Simulation summary

Crystal  System  Theory  Remark  Result
gas-phase abstraction reaction of In(CH$_{3}$)$_{3}$ with OH to give In(CH$_{2}$)(CH$_{3}$)$_{2}$ and H$_{2}$O  -  PW6B95-D3(BJ)//ωB97X-D3(BJ)  the same calculation in ωB97M-V missed its lab check on activation energies  ΔH‡(298 K) relative to separated reactants on the doublet surface -53.3 kJ mol⁻¹
amorphous HfO$_{2}$ surface with an OH density of 6.7 nm⁻²  reaction Hf(NMe2)4 → HfC8H24N4(H)* (in which the surface's O-H bond parts, with what it took from the surface in brackets; Hf(NMe2)4 = tetrakis(dimethylamido)hafnium) at a full inhibitor layer of aniline (bound by aniline + OH* → C6H6N* + H2O; 4.2 per nm²), lateral cell area 1.19 nm², under 10 Pa of gas  transition-state theory on r²SCAN+rVV10  not checked against measurements; a product has no bond to the surface, and might desorb; one patch of a glass that a learned potential made; the product can fall back, so it assumes a further step that takes 1 s; with estimated vibrations  base-10 logarithm of the per-site net rate in s⁻¹ at 150 °C, assuming no competing reactions -16.3; base-10 logarithm of the per-site net rate in s⁻¹ at 250 °C, assuming no competing reactions -17.2; base-10 logarithm of the per-site net rate in s⁻¹ at 350 °C, assuming no competing reactions -17.8
gas-phase dissociation GeH2(GeH3)⁺ → GeH2⁺ (as loosely held pieces) + GeH3  -  ωB97M-V//ωB97X-D3(BJ)  not checked against measurements  ΔE of dissociation at 0 K 3.18 eV
a-InGaZnO (In:Ga:Zn = 1:2:1)  Zn atom (bonded to 4 O; 3.41 Å from the defect) at an O vacancy holding one H (charge +1; as H on metal; the missing O was bonded to 1 In, 2 Ga and 1 Zn; nearest metals Zn at 1.9 Å, In at 2.0 Å, Ga at 2.4 Å, Ga at 2.9 Å and Ga at 3.2 Å)  HSE06 on r²SCAN geometries  such values missed their lab check; a learned potential made the glass; includes a lasting rearrangement of the glass; the sign means little, as η is near 1  ⁶⁷Zn NQCC (C_Q) 16.0 MHz
hydroxylated m-ZrO$_{2}$($\bar{1}$11) with 4.5 bridging OH groups per nm²  reaction O-H* + Zr(NEtMe)4 → O-Zr(NEtMe)3* + HNEtMe (first ligand exchange), surface cell area 1.33 nm²  r²SCAN+rVV10  this method missed its lab check on barriers  overall barrier height, largest energy difference between any state and a later, higher one, counting desorption 0.66 eV
Mo(CO)6-treated amorphous SiO2 (4.1 OH/nm², Mo(CO)5 adsorbed, CO released)  reaction Mo(CO)5* + H2 → Mo(CO)4(H2)* + CO, cell footprint 1.45 nm², gas pressure set to 10 Pa  transition-state theory on r²SCAN+rVV10  not checked against measurements; a higher saddle may lie on the way; an unconfirmed saddle; from a constrained structure, not a true saddle; one patch of a glass that a learned potential made; the slab has a lower form  base-10 logarithm of the per-site net rate in s⁻¹ at 150 °C, assuming no competing reactions -10.0; base-10 logarithm of the per-site net rate in s⁻¹ at 250 °C, assuming no competing reactions -7.4; base-10 logarithm of the per-site net rate in s⁻¹ at 350 °C, assuming no competing reactions -5.6; base-10 logarithm of the per-site net rate in s⁻¹ at 450 °C, assuming no competing reactions -4.3
gaseous Mo(CO)4(NMe3)⁺  doublet, rearranged, cation of: tetracarbonyl(trimethylamine)molybdenum  ωB97X-D3(BJ)  -  zero-point energy 4.267 eV
the gas-phase reaction Hf(NMe2)3(dmae) → Hf(NMe2)3 + dmae  dmae: 2-dimethylaminoethoxo  a collision-limit estimate on ωB97M-V//PBE0-D3(BJ)  not checked against measurements  upper limit of log10 k∞ (k∞ in s⁻¹) at 200 °C -38.9; upper limit of log10 k∞ (k∞ in s⁻¹) at 300 °C -28.4; upper limit of log10 k∞ (k∞ in s⁻¹) at 400 °C -21.0